Simulation summary

Nb5Tl (space group Cmmm) by r2SCAN => volumetric mass density 9.942 g/cc, mean nearest-neighbour (NN) spacing 2.824 Å, lattice parameter a 4.688 Å, lattice parameter b 13.70 Å, c lattice constant 3.479 Å, mean nearest-neighbour (NN) distance of niobium for a coordination number of 2 2.805 Å
Ag₃ScAl₂O₆ (space group C2/m) by r2SCAN => volumetric mass density 6.045 g/cc, mean nearest-neighbour (NN) spacing 1.983 Å, lattice parameter a 5.173 Å, lattice parameter b 8.961 Å, c lattice constant 6.384 Å, β (conventional cell) 105.7 degrees
Ca₄Ag₄BiSb₃ (space group Pm) by r2SCAN => volumetric mass density 6.362 g/cc, mean nearest-neighbour (NN) spacing 2.982 Å, lattice parameter a 7.746 Å, lattice parameter b 4.607 Å, c lattice constant 8.528 Å, β (conventional cell) 90.19 degrees
AlGaGeO₅ (space group Cmc2₁) by r2SCAN => volumetric mass density 5.017 g/cc, mean nearest-neighbour (NN) spacing 1.850 Å, lattice parameter a 3.617 Å, lattice parameter b 9.580 Å, c lattice constant 9.527 Å, mean nearest-neighbour (NN) distance of gallium for a coordination number of 6 2.006 Å
Ce₂CoIr₃B₄C₂ (space group C222) by r2SCAN => volumetric mass density 11.06 g/cc, mean nearest-neighbour (NN) spacing 1.922 Å, lattice parameter a 5.354 Å, lattice parameter b 10.29 Å, c lattice constant 5.356 Å, mean nearest-neighbour (NN) distance of iridium for a coordination number of 4 2.179 Å
Mg2Cu2HfSiO8 (space group C2/m) by r2SCAN => volumetric mass density 5.719 g/cc, mean nearest-neighbour (NN) spacing 1.881 Å, lattice parameter a 10.22 Å, lattice parameter b 5.897 Å, c lattice constant 5.858 Å, β (conventional cell) 123.0 degrees
In2BiSbO8 (space group Immm) by r2SCAN => volumetric mass density 7.406 g/cc, mean nearest-neighbour (NN) spacing 2.031 Å, lattice parameter a 6.551 Å, lattice parameter b 6.728 Å, c lattice constant 7.003 Å, mean nearest-neighbour (NN) distance of bismuth for a coordination number of 6 2.119 Å
Sr₂TiMnSe₆ (space group P3̄m1) by PBEsol => volumetric mass density 5.371 g/cc, mean nearest-neighbour (NN) spacing 2.625 Å, lattice parameter a 6.802 Å, c lattice constant 5.802 Å, mean nearest-neighbour (NN) distance of strontium for a coordination number of 12 3.437 Å
WNiGe (space group Pnma) by r2SCAN => volumetric mass density 13.01 g/cc, mean nearest-neighbour (NN) spacing 2.420 Å, lattice parameter a 6.223 Å, lattice parameter b 3.604 Å, c lattice constant 7.176 Å, mean nearest-neighbour (NN) distance of tungsten for a coordination number of 16 2.911 Å
Mg₅ZnGe₃O₁₂ (space group P1) by r2SCAN => volumetric mass density 3.544 g/cc, mean nearest-neighbour (NN) spacing 1.807 Å, lattice parameter a 8.807 Å, lattice parameter b 8.816 Å, c lattice constant 8.817 Å, mean nearest-neighbour (NN) distance of zinc for a coordination number of 4 1.965 Å
In3Ga5P4As4 (space group Cm) by HSE06 => volumetric mass density 4.912 g/cc, mean nearest-neighbour (NN) spacing 2.441 Å, lattice parameter a 13.34 Å, lattice parameter b 8.058 Å, c lattice constant 9.685 Å, β (conventional cell) 133.5 degrees
RbKOsO₂F₄ (space group Cm) by HSE06 => volumetric mass density 4.740 g/cc, β (conventional cell) 92.37 degrees
BiSb₇O₄S₈ (space group I4mm) by r2SCAN+D3(BJ) => volumetric mass density 5.762 g/cc, mean nearest-neighbour (NN) spacing 2.403 Å, lattice parameter a 5.438 Å, c lattice constant 26.93 Å, mean nearest-neighbour (NN) distance of bismuth for a coordination number of 4 2.439 Å, mean nearest-neighbour (NN) distance of antimony for a coordination number of 4 2.470 Å
Ca₂Au₂Mg₃ZnGa₂ (space group C2) by r2SCAN => volumetric mass density 5.995 g/cc, mean nearest-neighbour (NN) spacing 2.764 Å, lattice parameter a 5.817 Å, lattice parameter b 12.64 Å, c lattice constant 5.823 Å, β (conventional cell) 103.5 degrees
Ir₃Rh₃Al₈ (space group Pm) by r2SCAN => volumetric mass density 8.883 g/cc, mean nearest-neighbour (NN) spacing 2.510 Å, lattice parameter a 7.157 Å, lattice parameter b 4.201 Å, c lattice constant 7.281 Å, β (conventional cell) 109.8 degrees
Pd₆HfGe₄ (space group P6̄m2) by r2SCAN => volumetric mass density 10.53 g/cc, mean nearest-neighbour (NN) spacing 2.535 Å, lattice parameter a 7.546 Å, c lattice constant 3.544 Å, mean nearest-neighbour (NN) distance of palladium for a coordination number of 11 2.809 Å
YAl₂InN₄ (space group P2/m) by HSE06 => volumetric mass density 6.033 g/cc, mean nearest-neighbour (NN) spacing 2.137 Å, lattice parameter a 5.346 Å, lattice parameter b 3.141 Å, c lattice constant 5.429 Å, β (conventional cell) 108.7 degrees
LuScNi₂Ga₄ (space group Amm2) by r2SCAN => volumetric mass density 8.113 g/cc, mean nearest-neighbour (NN) spacing 2.514 Å, lattice parameter a 6.470 Å, lattice parameter b 4.038 Å, c lattice constant 9.655 Å, mean nearest-neighbour (NN) distance of scandium for a coordination number of 13 2.977 Å
Ni₃Sn (space group Pmmn) by r2SCAN => volumetric mass density 9.733 g/cc, mean nearest-neighbour (NN) spacing 2.533 Å, lattice parameter a 4.229 Å, lattice parameter b 5.289 Å, c lattice constant 4.496 Å, mean nearest-neighbour (NN) distance of nickel for a coordination number of 12 2.608 Å
Sr2ZnHgO4 (space group P2/m) by HSE06 => volumetric mass density 5.278 g/cc, mean nearest-neighbour (NN) spacing 2.021 Å, mean nearest-neighbour (NN) distance of zinc for a coordination number of 2 1.766 Å, mean nearest-neighbour (NN) distance of mercury for a coordination number of 2 1.962 Å
BaCu3In (space group I4mm) by r2SCAN => volumetric mass density 6.862 g/cc, mean nearest-neighbour (NN) spacing 2.701 Å, lattice parameter a 4.705 Å, c lattice constant 9.681 Å, mean nearest-neighbour (NN) distance of copper for a coordination number of 4 2.558 Å
CdZn₂HgSe₄ (space group I4̄) by PBEsol => volumetric mass density 6.239 g/cc, mean nearest-neighbour (NN) spacing 2.495 Å, lattice parameter a 5.895 Å, c lattice constant 11.64 Å, mean nearest-neighbour (NN) distance of mercury for a coordination number of 4 2.656 Å, mean nearest-neighbour (NN) distance of zinc for a coordination number of 4 2.446 Å
ordered Hf₁.₅Ti₁.₅Si₂ (space group Amm2) by r2SCAN => volumetric mass density 7.954 g/cc, mean nearest-neighbour (NN) spacing 2.563 Å, lattice parameter a 3.458 Å, lattice parameter b 9.750 Å, c lattice constant 9.802 Å, mean nearest-neighbour (NN) distance of hafnium for a coordination number of 4 2.729 Å
SmLu3S8 (space group P1) by PBEsol => volumetric mass density 6.850 g/cc, mean nearest-neighbour (NN) spacing 2.521 Å, lattice parameter a 3.793 Å, lattice parameter b 7.612 Å, c lattice constant 7.823 Å, mean nearest-neighbour (NN) distance of lutetium for a coordination number of 9 2.814 Å